| Crystal | System | Functional | Result |
|---|---|---|---|
| first transition state in the aqueous cleavage of the Si-Ge bond of Si(OH)3-GeH3 (a cluster model of SiGe) by F⁻ with NH4⁺ | 3 further explicit waters, etchant at 1 mol/L, its parts already together, associative path; at this point: Si-F forms | ωB97M-V/SMD//B3LYP-D4 | WBI of the Si–Ge bond to the leaving group 0.88; IAO atomic charge at the Si centre 1.57 e; q_IAO(leaving Ge) 0.14 e; Wiberg index of the developing Si···F bond 0.20 |
| the first transition state in the aqueous oxidation of the Si-Ge bond of Si(GeH3)3-GeH3 (a cluster model of SiGe) by H2O2 with F⁻ | 3 further explicit waters, etchant at 1 mol/L, its parts already together, multistep oxidation; at this point: Si-O forms and 2 H transfers | ωB97M-V/SMD//B3LYP-D4 | WBI of the Si–Ge bond to the leaving group 0.97; IAO atomic charge at the Si centre 0.18 e; q_IAO(leaving Ge) 0.24 e; Wiberg index of the developing Si···O bond 0.17 |
| earliest transition state on the aqueous HO2⁻ oxidation path of the Si-Ge bond of the SiGe cluster SiH2(GeH3)-GeH3 | 6 further explicit waters, etchant at 1 mol/L, multistep oxidation; at this point: Si-O forms | ωB97M-V/SMD//B3LYP-D4 | WBI of the Si–Ge bond to the leaving group 0.99; IAO atomic charge at the Si centre 0.35 e; q_IAO(leaving Ge) 0.22 e; Wiberg index of the developing Si···O bond 0.14 |
| earliest transition state on the aqueous ClO⁻ oxidation path of the Si-Ge bond of the SiGe cluster SiH(GeH3)2-GeH3 | 3 further explicit waters, etchant at 1 mol/L, multistep oxidation; at this point: Si-O forms | ωB97M-V/SMD//B3LYP-D4 | WBI of the Si–Ge bond to the leaving group 0.98; IAO atomic charge at the Si centre 0.31 e; q_IAO(leaving Ge) 0.22 e; Wiberg index of the developing Si···O bond 0.19 |
| intermediate formed when HO2⁻ oxidizes the Si-Ge bond of the SiGe model cluster Si(GeH3)(OH)2-GeH3 in water | 4 further explicit waters, etchant at 1 mol/L, multistep oxidation; at this point: adduct | ωB97M-V/SMD//B3LYP-D4 | WBI of the Si–Ge bond to the leaving group 0.80; IAO atomic charge at the Si centre 1.28 e; q_IAO(leaving Ge) 0.10 e |
| the first transition state in the aqueous cleavage of the Si-Ge bond of SiH2(OH)-GeH3 (a cluster model of SiGe) by F⁻ with NH4⁺ | 3 further explicit waters, etchant at 1 mol/L, its parts already together, associative path; at this point: Si-F forms | ωB97M-V/SMD//B3LYP-D4 | WBI of the Si–Ge bond to the leaving group 0.94; IAO atomic charge at the Si centre 0.93 e; q_IAO(leaving Ge) 0.15 e; Wiberg index of the developing Si···F bond 0.20 |